First-principles data

SrTl2In [P4/mmm] was studied in r2SCAN, where its formation energy equals -0.32 eV per atom.
Within r2SCAN+rVV10, Li2PtH4 [I4/mmm] is found to have a formation energy of -0.46 eV per atom.
CsNaRhH5 [Pma2] was studied in r2SCAN, where its formation energy equals -0.31 eV per atom.
Within r2SCAN, KTaWO6 [R3m] is found to have a formation energy of -2.64 eV per atom.
Within r2SCAN, NaBaAg [P-6m2] is found to have a formation energy of -0.07 eV per atom.
Within r2SCAN, Mg2RuH6 [R-3] is found to have a formation energy of -0.40 eV per atom.
Within r2SCAN, TiRh7 [Fm-3m] is found to have a formation energy of -0.35 eV per atom.
Within PBEsol, HfReP [P-62m] is found to have a formation energy of -0.91 eV per atom.
Within r2SCAN, AuAlGeSe4 [C2] is found to have a formation energy of -0.49 eV per atom.
Hg2InNbF6 [R3] was studied in r2SCAN+rVV10, where its formation energy equals -2.39 eV per atom.
LaIrH2 [Cmcm] was studied in r2SCAN, where its formation energy equals -0.70 eV per atom.
RbInBr2 [P4/nmm] was studied in r2SCAN+rVV10, where its formation energy equals -1.33 eV per atom.